Calculated properties

trigonal NiSe$_2$ (space group P$\bar{3}$m1) by r2SCAN+rVV10 => share of Se p in the states at the Fermi level 57 %
orthorhombic CsCuScSe$_3$ (space group Cmcm) by r2SCAN+rVV10 => share of Se p in the states at the Fermi level 69 %